First-principles data

compound & system & theory & remark & nearest C neighbour distance from the Mg solute [Å] & nearest Mo neighbour distance from the Mg solute [Å] & nearest Si neighbour distance from the Mg solute [Å] & atoms-in-molecules (AIM) charge of the Mg solute atom [e] & magnesium solute atomic volume from Voronoi analysis [Å3] \\
\hline
magnesium segregated at the Mo(110)∥Si-terminated 3C-SiC(111) coincidence interface & most stable site, one solute atom per 0.84 nm², matched at 6:5 surface cells, rotated by 19.5°, SiC strained by 2.3% and 0.2% & DFT (r2SCAN) & an idealized interface, with no sites tried inside the SiC & 2.52 & 2.58 & 2.62 & 1.58 & 18.0 \\